First-principles data

- Al4 F3 N3 (C2): GGA-PBE shortest interatomic distance 1.853 angstrom